1. ordered Cs0.5K0.25Rb0.25AuSe (Imm2): optB88-vdW hole mass (harmonic mean over directions) 0.921 m_e, energy of mixing from CsRbAu2Se2 and CsKAu2Se2 in the Amm2 structure 0.149 meV/atom
2. NaAg3HfS4 (P-43m): TASK hole mass (harmonic mean over directions) 0.813 m_e
3. ordered Sn0.25Si0.625Ge0.125 (Pm): r2SCAN+rVV10 (remark: doubtful: the gap is so narrow that the bands may be inverted) hole mass (harmonic mean over directions) 0.149 m_e
4. ordered Ga0.2Al0.8N (I-4): DFT-PBEsol hole mass (harmonic mean over directions) 0.613 m_e, shear modulus (Hill average) 115.7 GPa, Young's modulus (Hill average) 290.6 GPa, elastic constant C11 321.9 GPa, elastic constant C12 116.4 GPa, elastic constant C13 155.3 GPa
5. RaAgSF (P4/nmm): DFT-r2SCAN hole mass (harmonic mean over directions) 0.820 m_e
6. As2S2Se (R-3m): vdW-DF-cx hole mass (harmonic mean over directions) 0.236 m_e
7. ZnSiO3 (R3c): TASK hole mass (harmonic mean over directions) 1.929 m_e
8. CuZn2AlS4 (I-42m): DFT (LDA) hole mass (harmonic mean over directions) 0.542 m_e